Simulation summary

## CdMgO<sub>8</sub>Si<sub>2</sub>Zn<sub>2</sub> (C2)
LDA results
remark: doubtful
hole mass (harmonic mean over directions): 2.821 m_e

## Mo2S3Se (P21/m)
r2SCAN+D3(BJ) results
hole mass (harmonic mean over directions): 0.799 m_e

## CaO<sub>6</sub>PbTiZr (I-4)
AM05 results
hole mass (harmonic mean over directions): 1.334 m_e

## Si<sub>11</sub>Sn (C2)
mBJ results
hole mass (harmonic mean over directions): 0.251 m_e

## AuGaO3 (Cc)
PBE+D3(BJ) results
hole mass (harmonic mean over directions): 1.366 m_e

## ordered AlSb<sub>0.75</sub>As<sub>0.25</sub> (P-43m)
PBE results
hole mass (harmonic mean over directions): 0.164 m_e
shear modulus (Hill average): 30.93 GPa
Young's modulus (Hill average): 77.70 GPa
highest zone-centre vibration of the computed cell: 341.9 cm⁻¹
energy of mixing from AlSb and AlAs in the F-43m structure: 23.88 meV/atom

## antiperovskite BiCa<sub>3</sub>N (Pm-3m)
LDA results
remark: doubtful: the gap is so narrow that the bands may be inverted
hole mass (harmonic mean over directions): 0.100 m_e

## HSi<sub>3</sub> (P-3m1), ultrathin sheet, number of layers: 2
rev-vdW-DF2 results
hole mass (harmonic mean over directions): 0.219 m_e

## BiI<sub>2</sub>S<sub>2</sub>Sb (Pmc2<sub>1</sub>)
PBE+D3(BJ) results
remark: doubtful
hole mass (harmonic mean over directions): 0.499 m_e

## AlAs<sub>5</sub>Ga<sub>2</sub>In<sub>2</sub> (P1)
PBEsol results
hole mass (harmonic mean over directions): 0.066 m_e
energy of mixing from In2Ga3As5 and In2Al3As5 in the C2 structure: 1.235 meV/atom

## LaNb<sub>2</sub>O<sub>8</sub>Y (C2)
PBE results
hole mass (harmonic mean over directions): 1.824 m_e

## Al3As2PO12 (C2)
r²SCAN results
remark: doubtful
hole mass (harmonic mean over directions): 8.200 m_e